| Compound | Space group | System | Method | Average nearest-neighbor distance around S (CN = 4) [Å] | Average nearest-neighbor distance around Se (CN = 4) [Å] |
|---|---|---|---|---|---|
| Cu2ZnSnSe2S2 | C2, monoclinic | (1,1) superlattice | DFT-PBEsol | 2.336 | 2.454 |